First-principles data

Ti$_{6}$CuZn (P4/mmm), neutral $\mathrm{Ti_{Cu}}$ defect, 32-site supercell, all Δμ = 0 relative to the elemental phases / GGA-PBEsol / defect formation energy 0.44 eV
Zr$_{3}$AlS (Cmcm), neutral $\mathrm{Al_{Zr}}$ defect (15-fold site), 30-site supercell, all Δμ = 0 relative to the elemental phases / GGA-PBEsol / defect formation energy 1.78 eV
SrCuGe (P$\bar{6}$m2), neutral $\mathrm{V_{Cu}}$ defect, 24-site supercell, all Δμ = 0 relative to the elemental phases / r²SCAN (remark: doubtful) / defect formation energy 0.94 eV
Ga$_{4}$AlBP$_{6}$ (P3m1), neutral $\mathrm{Al_{B}}$ defect, 48-site supercell, all Δμ = 0 relative to the elemental phases / HSE (remark: doubtful: it includes the strain energy of another functional's geometry) / defect formation energy -2.29 eV
PtAuAg$_{2}$ (Pmm2), neutral $\mathrm{V_{Ag}}$ defect (next to 6 Ag, 4 Au and 2 Pt), 32-site supercell, all Δμ = 0 relative to the elemental phases / HSE (remark: doubtful: it includes the strain energy of another functional's geometry) / defect formation energy 0.97 eV
PbBi$_{3}$Fe$_{3}$TiO$_{12}$ (P1), neutral $\mathrm{V_{O}}$ defect (site 10 of 12), 40-site supercell, all Δμ = 0 relative to the elemental phases / vdW-DF-cx (remark: not the ground state; doubtful: it includes the strain energy of another functional's geometry) / defect formation energy 3.78 eV
In$_{2}$Al$_{2}$P$_{3}$As (Fmm2), neutral $\mathrm{As_{In}}$ defect, 32-site supercell, all Δμ = 0 relative to the elemental phases / r²SCAN / defect formation energy 2.24 eV
Cs$_{2}$HgF$_{6}$ (Fm$\bar{3}$m), neutral $\mathrm{V_{F}}$ defect, 36-site supercell, all Δμ = 0 relative to the elemental phases / GGA-PBEsol / defect formation energy 0.58 eV